Within DFT (r2SCAN), the (110) surface of La8LuSc7SbAsSe12S8Br2 [P1] is found to have a specific surface energy of 0.64 J/m^2.
The (0001) surface of PdTi8Ge4Te8 [R-3m] was studied in DFT (r2SCAN), where its specific surface energy equals 0.24 J/m^2.